crystal & method & remark & result \\
\hline
α2-Ti$_{3}$Al (0001) on trigonal CaI$_{2}$ (0001) & r2SCAN+rVV10 & - & minimum distance across the interface d$_{min}$ 2.84 Å; interface dipole potential 0.46 eV \\
VPd2 on α-Ga2O3(0001) & DFT-r2SCAN & - & interface energy 1.36 J m-2 \\
monolayer MoSSe (S side down) on Ti3C2Cl2 & r2SCAN+rVV10 & - & unrelaxed work of separation W$_{sep}$ 0.289 J m-2; equilibrium interlayer distance d$_{eq}$ 3.251 Å; contact work function 4.535 eV; vacuum level change (sheet-covered minus bare surface) -0.520 eV \\
ScCu2Ga on β-Ga2O3(001) & DFT-r2SCAN & - & interface energy -1.10 J m-2 \\
ZnSe/Si0.03125Ge0.96875 on Ge(110) & HSE06 with spin–orbit coupling & - & barrier height for holes going from ZnSe to Si$_{0.03125}$Ge$_{0.96875}$ -1.556 eV; calculated band gap E$_{g}$ of ZnSe 2.319 eV; calculated band gap E$_{g}$ of Si$_{0.03125}$Ge$_{0.96875}$ 0.724 eV \\
cubic MnSe (100) on tetragonal Na$_{3}$PaF$_{8}$ (001) & r2SCAN+rVV10 & - & work of separation W$_{sep}$ 0.32 J m-2; minimum distance across the interface d$_{min}$ 2.09 Å; interface dipole potential 2.61 eV \\
hexagonal C (0001)/cubic NbRuSb (110) & r2SCAN+rVV10 with HSE06 band edges & this method failed a lab check: a barrier's change between two metals on one substrate & electron Schottky barrier 0.59 eV; hole Schottky barrier 0.40 eV \\
cubic LaPt$_{2}$ (110)/orthorhombic P (010) & r2SCAN+rVV10 with HSE06 band edges & this method failed a lab check: a barrier's change between two metals on one substrate & electron Schottky barrier 0.06 eV; hole Schottky barrier 0.34 eV \\